Task: estimate the HSE06 result for F on C's site next to P on Si's site in 4H-SiC (P63mc) (4H polytype, charge +1, spin 1/2, on the hexagonal site of Si and the quasi-cubic site of C, about C1 symmetry, nucleus: C with 4 Si at 1.88 to 1.89 Å, 1.88 Å from the atom with the most spin).
Answer: ¹³C hyperfine A-tensor eigenvalue closest to zero 5.36 MHz, principal ¹³C hyperfine coupling constant of intermediate magnitude 5.55 MHz, largest-magnitude principal value of the ¹³C hyperfine tensor 15.3 MHz and core contribution to A_iso(¹³C) -2.09 MHz